Simulation summary

Zr4HfBN4 (Cm, #8) / SCAN+rVV10 (remark: doubtful: it includes the strain energy of another functional's geometry) / E_mix (ref. Hf5BN4 and Zr5BN4, both I4/m) 1.917 meV per atom